Simulation summary

Calculations on Sc at the Σ3 (111)[1-10] symmetric tilt grain boundary in fcc Cu (most stable site, one solute atom per 0.66 nm²) with r2SCAN meta-GGA yield a distance between the scandium solute and its closest copper neighbor of 2.60 Å, an atoms-in-molecules (AIM) charge of the Sc solute atom of 1.51 e and a Sc solute Voronoi volume of 12.6 Å³.